Calculations on Mn on Ga's site next to a vacancy of Ga in wurtzite GaN (P63mc) (charge -2, spin 3/2, about Cs symmetry) with r2SCAN on HSE06 geometries (remark: may be spin-contaminated) yield a sum of Ga atomic spin populations of 0.12 electrons, a sum of Mn atomic spin populations of 3.00 electrons and a sum of N atomic spin populations of -0.12 electrons.
Calculations on Li on Ga's site in β-Ga2O3 (C2/m) (charge 0, spin 1, on the Ga site with 4 O at a mean 1.84 Å, about C1 symmetry) with DFT-HSE06 yield a sum of Ga atomic spin populations of -0.04 electrons, a sum of Li atomic spin populations of -0.01 electrons and a sum of O atomic spin populations of 2.04 electrons.